Calculations on the recoil ejection of Mo from the surface of initially bare Mo(110), then modified (added S: 3.6 per nm²) (kick along the outward normal to the Mo atom, which has 10 Mo-Mo and 1 Mo-S bonds to the surface and lies 1.68 Å below the highest atom, 0.84 nm² cell at 0 K) with r2SCAN molecular dynamics (remark: this method missed its lab check on differences between elements' cohesive energies; it probably has to squeeze past another atom) yield a threshold recoil energy of 7.69 eV and a threshold recoil energy / frozen-atom removal energy of 1.03.

Calculations on the H–vacancy complex (Hᵢ–V_W) in tungstenite (tungsten disulfide) (P6₃/mmc) (2H polytype, at the measured lattice, charge -2, Cs symmetry, local vibrational mode: the 2nd highest of 3, a bend or wag of H across its bond to S) with RPBE yield a harmonic wavenumber of 684 cm-1.